Ca4Ir7Sb6 in Im-3m was studied in PBEsol with spin–orbit coupling, where its TCR at room temperature equals 0.35 % per K, its 77 K resistivity equals 21 μΩ·cm, its resistivity of a 8 nm nanowire along the most favorable of the three axes at room temperature equals 150 μΩ·cm, its current-weighted MFP at room temperature equals 4.6 nm, its Drude momentum relaxation time at room temperature equals 12 fs and its electronic thermal conductivity from the Wiedemann–Franz law at room temperature equals 6.4 W m⁻¹ K⁻¹. Within r2SCAN meta-GGA, Ca$_{2}$Rh$_{2}$Al in Immm is found to have a TCR at room temperature of 0.36 % per K, a 77 K resistivity of 2.3 μΩ·cm, a resistivity of a 8 nm nanowire along the most favorable of the three axes at room temperature of 17 μΩ·cm, a current-weighted MFP at room temperature of 12 nm, a Drude momentum relaxation time at room temperature of 16 fs and an electronic thermal conductivity from the Wiedemann–Franz law at room temperature of 58 W m⁻¹ K⁻¹. Sr3In5 in Cmcm was studied in r2SCAN meta-GGA, where its TCR at room temperature equals 0.34 % per K, its 77 K resistivity equals 8.8 μΩ·cm, its resistivity of a 8 nm nanowire along the most favorable of the three axes at room temperature equals 42 μΩ·cm, its current-weighted MFP at room temperature equals 10 nm, its Drude momentum relaxation time at room temperature equals 18 fs and its electronic thermal conductivity from the Wiedemann–Franz law at room temperature equals 17 W m⁻¹ K⁻¹. Within PBEsol with spin–orbit coupling, Sc3Sb2Te in P63/mmc is found to have a TCR at room temperature of 0.37 % per K, a 77 K resistivity of 3.9 μΩ·cm, a resistivity of a 8 nm nanowire along the most favorable of the three axes at room temperature of 37 μΩ·cm, a current-weighted MFP at room temperature of 11 nm, a Drude momentum relaxation time at room temperature of 22 fs and an electronic thermal conductivity from the Wiedemann–Franz law at room temperature of 27 W m⁻¹ K⁻¹. Within r2SCAN meta-GGA, ordered HfAs$_{0.5}$P$_{0.5}$ in P6$_{3}$/mmc is found to have a TCR at room temperature of 0.37 % per K, a 77 K resistivity of 4.2 μΩ·cm, a resistivity of a 8 nm nanowire along the most favorable of the three axes at room temperature of 50 μΩ·cm, a current-weighted MFP at room temperature of 13 nm, a Drude momentum relaxation time at room temperature of 20 fs and an electronic thermal conductivity from the Wiedemann–Franz law at room temperature of 29 W m⁻¹ K⁻¹. γ-Mg$_{17}$Al$_{12}$ was studied in r2SCAN meta-GGA, where its TCR at room temperature equals 0.38 % per K, its 77 K resistivity equals 1.9 μΩ·cm, its resistivity of a 8 nm nanowire along the most favorable of the three axes at room temperature equals 37 μΩ·cm, its current-weighted MFP at room temperature equals 13 nm, its Drude momentum relaxation time at room temperature equals 15 fs and its electronic thermal conductivity from the Wiedemann–Franz law at room temperature equals 48 W m⁻¹ K⁻¹. Y$_{2}$NiZn in P2$_{1}$/m was studied in r2SCAN meta-GGA, where its TCR at room temperature equals 0.35 % per K, its 77 K resistivity equals 13 μΩ·cm, its resistivity of a 8 nm nanowire along the most favorable of the three axes at room temperature equals 78 μΩ·cm, its current-weighted MFP at room temperature equals 2.9 nm, its Drude momentum relaxation time at room temperature equals 7.9 fs and its electronic thermal conductivity from the Wiedemann–Franz law at room temperature equals 11 W m⁻¹ K⁻¹. TiNb$_{3}$Ir$_{4}$ in P4/mmm was studied in PBEsol with spin–orbit coupling, where its TCR at room temperature equals 0.35 % per K, its 77 K resistivity equals 6.2 μΩ·cm, its resistivity of a 8 nm nanowire along the most favorable of the three axes at room temperature equals 35 μΩ·cm, its current-weighted MFP at room temperature equals 3.6 nm, its Drude momentum relaxation time at room temperature equals 4.6 fs and its electronic thermal conductivity from the Wiedemann–Franz law at room temperature equals 23 W m⁻¹ K⁻¹. Within PBEsol with spin–orbit coupling, tetragonal tin monophosphide is found to have a TCR at room temperature of 0.38 % per K, a 77 K resistivity of 1.0 μΩ·cm, a resistivity of a 8 nm nanowire along the most favorable of the three axes at room temperature of 17 μΩ·cm, a current-weighted MFP at room temperature of 16 nm, a Drude momentum relaxation time at room temperature of 11 fs and an electronic thermal conductivity from the Wiedemann–Franz law at room temperature of 95 W m⁻¹ K⁻¹. Sc$_{5}$MgZn$_{6}$ in Immm was studied in r2SCAN meta-GGA, where its TCR at room temperature equals 0.36 % per K, its 77 K resistivity equals 5.5 μΩ·cm, its resistivity of a 8 nm nanowire along the most favorable of the three axes at room temperature equals 45 μΩ·cm, its current-weighted MFP at room temperature equals 5.2 nm, its Drude momentum relaxation time at room temperature equals 12 fs and its electronic thermal conductivity from the Wiedemann–Franz law at room temperature equals 22 W m⁻¹ K⁻¹. FeB-type hafnium monosilicide in Pnma was studied in r2SCAN meta-GGA, where its TCR at room temperature equals 0.39 % per K, its 77 K resistivity equals 2.4 μΩ·cm, its resistivity of a 8 nm nanowire along the most favorable of the three axes at room temperature equals 52 μΩ·cm, its current-weighted MFP at room temperature equals 19 nm, its Drude momentum relaxation time at room temperature equals 32 fs and its electronic thermal conductivity from the Wiedemann–Franz law at room temperature equals 41 W m⁻¹ K⁻¹. Sc3SiSe2 in C2/c was studied in r2SCAN meta-GGA, where its TCR at room temperature equals 0.39 % per K, its 77 K resistivity equals 2.2 μΩ·cm, its resistivity of a 8 nm nanowire along the most favorable of the three axes at room temperature equals 46 μΩ·cm, its current-weighted MFP at room temperature equals 11 nm, its Drude momentum relaxation time at room temperature equals 17 fs and its electronic thermal conductivity from the Wiedemann–Franz law at room temperature equals 36 W m⁻¹ K⁻¹. TbRhSn in P-62m was studied in r2SCAN meta-GGA, where its TCR at room temperature equals 0.34 % per K, its 77 K resistivity equals 15 μΩ·cm, its resistivity of a 8 nm nanowire along the most favorable of the three axes at room temperature equals 65 μΩ·cm, its current-weighted MFP at room temperature equals 4.6 nm, its Drude momentum relaxation time at room temperature equals 6.5 fs and its electronic thermal conductivity from the Wiedemann–Franz law at room temperature equals 11 W m⁻¹ K⁻¹. Sc$_{4}$InS$_{2}$ in Cmcm was studied in r2SCAN meta-GGA, where its TCR at room temperature equals 0.37 % per K, its 77 K resistivity equals 9.6 μΩ·cm, its resistivity of a 8 nm nanowire along the most favorable of the three axes at room temperature equals 53 μΩ·cm, its current-weighted MFP at room temperature equals 3.5 nm, its Drude momentum relaxation time at room temperature equals 10 fs and its electronic thermal conductivity from the Wiedemann–Franz law at room temperature equals 12 W m⁻¹ K⁻¹. CaCu$_{4}$Al in Cmmm was studied in r2SCAN meta-GGA, where its TCR at room temperature equals 0.37 % per K, its 77 K resistivity equals 1.3 μΩ·cm, its resistivity of a 8 nm nanowire along the most favorable of the three axes at room temperature equals 13 μΩ·cm, its current-weighted MFP at room temperature equals 11 nm, its Drude momentum relaxation time at room temperature equals 12 fs and its electronic thermal conductivity from the Wiedemann–Franz law at room temperature equals 87 W m⁻¹ K⁻¹. Within r2SCAN meta-GGA, Nd$_{3}$Pt$_{2}$ in R-3 is found to have a TCR at room temperature of 0.34 % per K, a 77 K resistivity of 48 μΩ·cm, a resistivity of a 8 nm nanowire along the most favorable of the three axes at room temperature of 240 μΩ·cm, a current-weighted MFP at room temperature of 1.5 nm, a Drude momentum relaxation time at room temperature of 5.2 fs and an electronic thermal conductivity from the Wiedemann–Franz law at room temperature of 3.5 W m⁻¹ K⁻¹.